DFT results

Formula, Symmetry, Case, Functional, Remark, Result
CuH6N2Br, #15, "germanium substitutional on nitrogen, 1-in-12 replacement", r²SCAN0, -, calculated energy separation between the highest filled and lowest empty states 0.000 eV
Cu2NiTi (101), #129, 8.8 Å thin film, r2SCAN meta-GGA, -, surface energy γ 2.4 J/m²
AgCu2, C2/m, "neutral Cu vacancy (site 2 of 3), 36-atom cell, Ag-rich", DFT (PBEsol), doubtful: it relaxed to a cell whose proportions differ from the given one's by over 8%, E_f 1.0 eV
ordered HfSi0.5Ge0.5O4, #119, -, WC, doubtful: it includes the strain energy of another functional's geometry, heat of formation -3.0 eV atom⁻¹
Cd3S2Se, C2/c, -, MS0, doubtful: it includes the strain energy of another functional's geometry, heat of formation -0.5 eV atom⁻¹
ZrAl8B18, R-3m, far pair, DFT (PBEsol), doubtful, energy of the pair relative to the two isolated defects -0.207 eV
Ge2Si5C5, #156, "gallium substitutional on silicon (site 3 of 5), 1-in-20 replacement", r2SCAN meta-GGA, -, a-axis length 3.182 Å; c lattice constant 16.76 Å; mean dopant–neighbour distance over the 4 closest atoms 2.430 Å; per-atom volume change ΔV/V_0 -0.105 %
YLa4Se5, #139, "phosphorus substitutional on selenium (next to 6 La), 1-in-25 replacement", DFT (PBEsol), -, mean density of states in a window of roughly ±0.4 eV centred on E_F 0.561 states/eV per atom
Mn3Ge, P63/mmc, "(10-11) surface, 12.0 Å film", r2SCAN meta-GGA, doubtful, surface energy γ 1.4 J/m²
Al4Pt2RhRu (110), #99, 6.5 Å thin film, r²SCAN+SOC, -, mean density of states in a window of roughly ±0.2 eV centred on E_F 0.344 states/eV per atom
W4Cr3CN6, #156, "vanadium substitutional on tungsten (site 3 of 4), x_V = 25%", DFT (PBEsol), -, mean density of states in a window of roughly ±0.4 eV centred on E_F 0.578 states/eV per atom
CuGa3As2Se2, P-4m2, "Bi substituting for As, 1 in 8", r2SCAN meta-GGA, -, ΔE_sub 1.5 eV
La4Bi2AsN2, C2/m, "(010) surface, 8.3 Å film", DFT (PBEsol), doubtful, mean density of states in a window of roughly ±0.2 eV centred on E_F 0.239 states/eV per atom
SrAs2O6 (10-11), #193, 7.9 Å thin film, r²SCAN+D3(BJ), -, surface energy γ 1.0 J/m²
TaFeRa2O6, #225, "nitrogen substitutional on oxygen, 1-in-24 replacement", r2SCAN meta-GGA, not the ground state, calculated largest spacing between adjacent energy levels near the Fermi level 0.768 eV; calculated energy separation between the highest filled and lowest empty states 0.768 eV
Ti2Cr2C3N, R-3m, "neutral Ti-on-Cr antisite, 32-atom cell, from the pure elements", DFT-LDA, doubtful: it includes the strain energy of another functional's geometry, E_f -2.3 eV